First-principles data

- LiNbO3-type ZnGeO3 (R3c), Se substituting for Ge, 1 in 8: HSE06 (remark: doubtful: it includes the strain energy of another functional's geometry) substitution energy 4.87 eV
- TaCuAl$_{6}$ (P4/mmm, #123), copper-site zinc, 1 out of 4: PBEsol substitution energy 0.36 eV
- SrLaAuSTe$_{2}$ (Cmcm, #63), strontium-site sodium, 1 out of 6: r2SCAN (remark: doubtful: the cells may differ in a second way, such as a distortion that only some of them made, so their differences needn't come from the stated change) substitution energy 2.69 eV
- Ba$_{6}$Pt$_{2}$PdAu (R3, #146), platinum-site nickel (site 1 of 2), 1 out of 6: optPBE-vdW (remark: doubtful: it includes the strain energy of another functional's geometry) substitution energy 2.02 eV
- Pd$_{2}$NiZn (Fm$\bar{3}$m, #225), palladium-site gold, 1 out of 16: PET-OMat-S (machine-learned potential) substitution energy 0.28 eV
- InGa$_{3}$As$_{4}$ (Pm, #6), arsenic-site tellurium (site 3 of 4), 1 out of 16: r2SCAN+D3(BJ) (remark: doubtful) substitution energy 1.03 eV
- KH (Fm$\bar{3}$m, #225), potassium-site cesium, 1 out of 16: r2SCAN+D3(BJ) (remark: doubtful: it includes the strain energy of another functional's geometry) substitution energy 0.29 eV
- anti-ReO3 Cu$_{3}$N, copper-site molybdenum, 1 out of 24: HSE06 substitution energy 2.51 eV